| compound | system | theory | remark | energy of the highest point on the proposed path relative to the reactants adsorbed separately [eV] |
|---|---|---|---|---|
| the reaction MoI* + H* → Mo* + HI* on Mo(321) | - | optB88-vdW//rev-vdW-DF2 | the same calculation in rev-vdW-DF2 missed its lab check; no saddle, and the path may rise further; the top lies below the separated reactants or products | 2.10 |
| reaction Al(N(CH3)2)3* + Co(tmeda)Cl2* → Al(N(CH3)2)3Cl* + Co(tmeda)Cl* on Al/Co-terminated CoAl(110) | tmeda: tetramethylethylenediamine | rev-vdW-DF2 | this method missed its lab check; close to its periodic image, so may depend on the cell's size; the barrier may be far too high, as the path may not begin at the reactant's lowest pose; no saddle, as the path falls straight to the products | 0.83 |
| the reaction IrCl3* + AlH2* → AlH2Cl* + IrCl2* on Ir(111) | - | optB88-vdW//rev-vdW-DF2 | the same calculation in rev-vdW-DF2 missed its lab check; a bond is so stretched that an adsorbate may be little more than its pieces; no saddle, as the path falls straight to the products | 0.25 |
| H transfer from H2O* to Me-amd* to form HMe-amd* and OH* on Ru(10-15) | HMe-amd: N,N'-dimethylacetamidine, Me-amd: N,N'-dimethylacetamidinate | r2SCAN+rVV10//rev-vdW-DF2 | the same calculation in rev-vdW-DF2 missed its lab check; no saddle, as the path falls straight to the products | 0.43 |
| TiI4(a) + H(a) → TiI3(a) + HI(a) step on the Si termination of TiSi(210) (axis lengths b < c < a) | - | optB88-vdW//rev-vdW-DF2 | the same calculation in rev-vdW-DF2 missed its lab check; probably too high; no saddle, and the path may rise further | 1.92 |
| reaction CuI* + BH2* → Cu* + BH2I* on Cu(111) | - | RPBE//rev-vdW-DF2 | no saddle was found on the path; a reactant or product has no intact minimum | 0.30 |
| reaction HI* + O* → OH* + I* on Ru/Si-terminated CsCl-type RuSi(110) | - | optB88-vdW//rev-vdW-DF2 | the same calculation in rev-vdW-DF2 missed its lab check; no saddle was found on the path | 0.03 |
| surface reaction N2H4(ads) + Cl(ads) → NH2NH(ads) + HCl(ads) on Mo/N-terminated β-Mo2N(001) | - | r2SCAN+rVV10//rev-vdW-DF2 | the same calculation in rev-vdW-DF2 missed its lab check; a lower minimum lies just before the saddle; no saddle, and the path may rise further | 1.60 |